According to r2SCAN+rVV10, polar orthorhombic (Pca21) Hf0.5Zr0.5O2 with uncompensated vacancies on 1.56% of the O sites ((111) film at -2% biaxial strain, one quasi-random Hf16Zr16O63 cell) has an effective CN of Hf of 6.8, an average bond distance of Hf to its bonded neighbors of 2.118 Å, an effective CN of Zr of 6.6, an average bond distance of Zr to its bonded neighbors of 2.128 Å, an effective CN of O of 3.4 and an average bond distance of O to its bonded neighbors of 2.122 Å.
At the r2SCAN+rVV10 level, SrTiO3 (perovskite, 4 f.u. cell, 1 Hf in place of Ti) (pseudomorphic (001) layer, equibiaxial strain -3%, crystal symmetry P4) (remark: not checked against measurements; for one orientation of the dopants) shows an effective coordination number (ECN) of hafnium of 5.9, a greatest distance of any Hf atom from its ideal site of 0.04 Å, an average length of the bonds to titanium of 1.926 Å, a minimum Ti bond distance d_min of 1.846 Å, an effective coordination number (ECN) of titanium of 5.6 and a greatest distance of any Ti atom from its ideal site of 0.17 Å.